Computed values

Ti3Al2 (space group C2/m) by DFT (PBEsol) → a 7.721 Å, b 4.461 Å, cell length c 5.324 Å, mass density 4.085 g cm⁻³, nearest-neighbor distance averaged over all atoms 2.688 Å, average bond length from Al to its 14 closest atoms 2.941 Å
Ag2SnGeTe4 (space group Fmm2), neutral Te-site vacancy (V(Te)) (site 1 of 2), 32-atom supercell, referenced to the pure elements by HSE06 hybrid DFT (remark: doubtful: it includes the strain energy of another functional's geometry) → ΔE_f 0.52 eV